1. rhombohedral Ba₂Pt (R3̄m), (112̄0) surface, d_slab = 11.3 Å: WC density of states within about 0.2 eV of the Fermi level 0.654 states/eV per atom